{"compound": "monoclinic Cs2Li2CeSe4", "space_group": "C2/m, #12", "method": "HSE06", "calculated band-gap energy [eV]": 1.7}
{"compound": "C14 CaAl2", "space_group": "P63/mmc", "method": "r²SCAN", "real part of the dielectric function at 633 nm": -3.2, "imaginary part of the dielectric constant at a wavelength of 633 nm": 16}